Calculations on the reaction Hf(NMe2)4 → HfC8H24N4(H)* (in which the surface's O-H bond parts, with what it took from the surface in brackets; Hf(NMe2)4 = tetrakis(dimethylamido)hafnium) at a full inhibitor layer of butyl(dimethylamino)dimethylsilane (bound by SiMe2(nBu)(NMe2) + H* → SiC6H15* + C2H7N; 2.5 per nm²) on amorphous HfO2 with 6.7 OH per nm² (1.19 nm² cell, gas at 10 Pa) with transition-state theory on HSE06-D3(BJ)//r2SCAN+rVV10 (remark: not checked against measurements; a product has no bond to the surface, and might desorb; one patch of a glass that a learned potential made; the product can fall back, so it assumes a further step that takes 1 s; with estimated vibrations) yield a log10 of net reaction events per site per second at 150 °C, disregarding competing reactions of -22.5, a log10 of net reaction events per site per second at 250 °C, disregarding competing reactions of -22.2 and a log10 of net reaction events per site per second at 350 °C, disregarding competing reactions of -22.0.

Calculations on the reaction Hf(NEtMe)4 → Hf(NEtMe)3* + NEtMe* (Hf(NEtMe)4 = tetrakis(ethylmethylamido)hafnium) at a full inhibitor layer of butanethiol (bound by BuSH → C4H9S* + ½ H2; 6.1 per nm²) on clean W(110) (10 Pa gas pressure, 1.48 nm² cell) with transition-state theory on r2SCAN+rVV10 (remark: not checked against measurements; a surface atom is drawn up, over an unknown barrier; from a constrained structure, not a true saddle; the final products' energy is unknown; with estimated vibrations) yield a log10 of net reaction events per site per second at 150 °C, disregarding competing reactions of -122.5, a log10 of net reaction events per site per second at 250 °C, disregarding competing reactions of -100.4 and a log10 of net reaction events per site per second at 350 °C, disregarding competing reactions of -85.4.

With transition-state theory on ωB97M-V//r2SCAN+rVV10, we obtain for the reaction MoH2(C5H5)* + H2 → MoH3(C5H5)* + H* (with that H on an atom that held the fragment) on methylated amorphous SiO2 (a model of SiOCH), with 2.8 Si-CH3 and 1.4 OH per nm², carrying the product of O-H* + MoCp2H2 → O-MoH2(C5H5)* + CpH (10 Pa gas pressure, 1.45 nm² cell) (remark: not checked against measurements; one patch of a glass that a learned potential made; the product can fall back, so it assumes a further step that takes 1 s; the slab may have a lower form; with estimated vibrations) a log10 of net reaction events per site per second at 150 °C, disregarding competing reactions of -23.4, a log10 of net reaction events per site per second at 250 °C, disregarding competing reactions of -21.1, a log10 of net reaction events per site per second at 350 °C, disregarding competing reactions of -19.6 and a log10 of net reaction events per site per second at 450 °C, disregarding competing reactions of -18.5.

With transition-state theory on rev-vdW-DF2//r2SCAN+rVV10, we obtain for the reaction Ru(chd)(CO)3 → Ru(chd)(CO)2* + CO* (Ru(chd)(CO)3 = tricarbonyl(1,3-cyclohexadiene)ruthenium) at a full inhibitor layer of ethanol (bound by EtOH → C2H5O* + ½ H2; 6.7 per nm²), less one molecule per cell, on bare TiN(100) surface (10 Pa gas pressure, 1.78 nm² cell) (remark: not checked against measurements; an unconfirmed saddle; the product can fall back, so it assumes a further step that takes 1 s; with estimated vibrations) a log10 of net reaction events per site per second at 150 °C, disregarding competing reactions of -27.7, a log10 of net reaction events per site per second at 250 °C, disregarding competing reactions of -25.3 and a log10 of net reaction events per site per second at 350 °C, disregarding competing reactions of -23.7.

Calculations on the reaction HfI4 → HfI3* + I* at a full inhibitor layer of 3-hexyne (bound by hexyne → C6H9* + ½ H2; 3.2 per nm²), less one molecule per cell, on clean Ru(0001) (10 Pa gas pressure, 1.57 nm² cell) with transition-state theory on r2SCAN+rVV10 (remark: not checked against measurements; from a constrained structure, not a true saddle; other bonds change too; the inhibitors move aside, over an unknown barrier; the rate leaves out the wait in a deeper state, so may be far too fast; the top may be a constrained point on the way into the layer; with estimated vibrations) yield a log10 of net reaction events per site per second at 150 °C, disregarding competing reactions of 0.4, a log10 of net reaction events per site per second at 250 °C, disregarding competing reactions of 0.0 and a log10 of net reaction events per site per second at 350 °C, disregarding competing reactions of -0.2.

Calculations on the reaction Hf(NMe2)4 → C8H23HfN4* + H* (by C-H scission; Hf(NMe2)4 = tetrakis(dimethylamido)hafnium) at a full inhibitor layer of octylphosphonic acid (bound by OctPO3H2 → PC8H18O3* + ½ H2; 5.4 per nm²) on clean Cu(111) (10 Pa gas pressure, 1.48 nm² cell) with transition-state theory on rev-vdW-DF2//r2SCAN+rVV10 (remark: not checked against measurements; a structure isn't fully relaxed; a surface atom is drawn up, over an unknown barrier; from a constrained structure, not a true saddle; its electronic state is in doubt; the final products' energy is unknown; the inhibitors move aside, over an unknown barrier; with estimated vibrations) yield a log10 of net reaction events per site per second at 150 °C, disregarding competing reactions of -61.8, a log10 of net reaction events per site per second at 250 °C, disregarding competing reactions of -51.0 and a log10 of net reaction events per site per second at 350 °C, disregarding competing reactions of -43.7.

Calculations on the reaction [C6H7N]* + MoCl5 → [C6H7N]·MoCl5 at a full inhibitor layer of aniline (bound by aniline → aniline*; 0.9 per nm²) on fluorine-functionalized amorphous Al<sub>2</sub>O<sub>3</sub> at a coverage of 7.2 F/nm² (10 Pa gas pressure, 1.11 nm² cell) with transition-state theory on rev-vdW-DF2//r2SCAN+rVV10 (remark: not checked against measurements; one patch of a glass that a learned potential made; the slab has a lower form; with estimated vibrations) yield a log10 of net reaction events per site per second at 250 °C, disregarding competing reactions of -5.7, a log10 of net reaction events per site per second at 400 °C, disregarding competing reactions of -4.8 and a log10 of net reaction events per site per second at 550 °C, disregarding competing reactions of -4.2.

Calculations on the reaction O-H* + Ru(EtCp)(NC4H4) → O-Ru(NC4H4)* + EtCpH (Ru(EtCp)(NC4H4) = (ethylcyclopentadienyl)(pyrrolyl)ruthenium) on non-crystalline Ta<sub>2</sub>O<sub>5</sub> with 4.7 surface OH groups per square nanometer (10 Pa gas pressure, 1.27 nm² cell) with transition-state theory on ωB97M-V//r2SCAN+rVV10 (remark: r2SCAN+rVV10 missed its lab check on sticking probabilities; one patch of a glass that a learned potential made; the slab has a lower form) yield a log10 of net reaction events per site per second at 150 °C, disregarding competing reactions of -20.3, a log10 of net reaction events per site per second at 250 °C, disregarding competing reactions of -13.0, a log10 of net reaction events per site per second at 350 °C, disregarding competing reactions of -8.2 and a log10 of net reaction events per site per second at 450 °C, disregarding competing reactions of -5.9.

Calculations on the reaction O-H* + Mo(C6H6)2 → O-Mo(C6H6)(C6H6·H)* on wurtzite CoO(0001) with 5.7 bridging OH per nm² (a model of cobalt's native oxide) (1.40 nm² cell, gas at 10 Pa) with transition-state theory on optB88-vdW//r2SCAN+rVV10 (remark: r2SCAN+rVV10 missed its lab check on sticking probabilities; a lower path may exist; a structure isn't fully relaxed; the product can fall back, so it assumes a further step that takes 1 s; this method nearly closes the oxide's gap; with estimated vibrations) yield a log10 of net reaction events per site per second at 150 °C, disregarding competing reactions of -8.3, a log10 of net reaction events per site per second at 250 °C, disregarding competing reactions of -8.9, a log10 of net reaction events per site per second at 350 °C, disregarding competing reactions of -9.5 and a log10 of net reaction events per site per second at 450 °C, disregarding competing reactions of -10.0.

With transition-state theory on rev-vdW-DF2//r2SCAN+rVV10, we obtain for the reaction MoO2Cl2 → MoOCl2* + O* at a full inhibitor layer of 1-octanethiol (bound by OctSH → C8H17S* + ½ H2; 5.9 per nm²), less one molecule per cell, on clean Mo(110) (10 Pa gas pressure, 1.54 nm² cell) (remark: not checked against measurements; from a constrained structure, not a true saddle; its electronic state is in doubt; the inhibitors move aside, over an unknown barrier; the reference layer relaxed to a lower form; the top may be a constrained point on the way into the layer; with estimated vibrations) a log10 of net reaction events per site per second at 250 °C, disregarding competing reactions of -2.6, a log10 of net reaction events per site per second at 400 °C, disregarding competing reactions of -2.2 and a log10 of net reaction events per site per second at 550 °C, disregarding competing reactions of -1.8.

With transition-state theory on optB88-vdW//r2SCAN+rVV10, we obtain for the reaction MoO2Cl2 → MoO2Cl* + Cl* at a full inhibitor layer of aniline (bound by aniline + OH* → C6H6N* + H2O; 3.3 per nm²) on hydroxylated hexagonal La2O3(0001), with 10.0 OH per nm² (1.20 nm² cell, gas at 10 Pa) (remark: not checked against measurements; from a constrained structure, not a true saddle; other bonds change too; the constraint may raise the top; the product can fall back, so it assumes a further step that takes 1 s; the slab has a lower form; the surface has many forms, and lower ones may exist; with estimated vibrations) a log10 of net reaction events per site per second at 250 °C, disregarding competing reactions of -2.5, a log10 of net reaction events per site per second at 400 °C, disregarding competing reactions of -4.7 and a log10 of net reaction events per site per second at 550 °C, disregarding competing reactions of -6.5.